Simulation summary

Compound, Symmetry, Functional, Calculated direct band gap [eV]
CoCs₃F₆, Fm-3m, r2SCAN+U, 2.59
LiBeSb, P63mc, HSE06, 1.75
Ca₄SbAsO, I4mm, HSE06, 2.05
Na₆MgCH₄Cl₈, F-43m, HSE06, 6.40
LaLi₂SbSe₄, C2, r2SCAN, 1.20
CrAcLaS₄, I4mm, HSE06, 1.21
LuBO₃ (lutetium orthoborate), P6₃22, HSE06, 7.21
SrH₂ (strontium dihydride), Fm-3m, HSE06, 4.03